Calculated properties

When a Si dangling bond (backed by three O) near the interface of SiO2 on Si0.5Ge0.5(001) strained to Si (3.6 Å into the amorphous SiO2 from interface 2, total charge 0, reaction: Si-Cl + H2O → Si-OH + HCl) is calculated with DFT (r2SCAN) (remark: one path at one site in one model; the reactants have a lower arrangement; not checked against measurements), the E_rel of the initial state (ref. charge-neutral passivated site alone and free H2O) is -0.14 eV.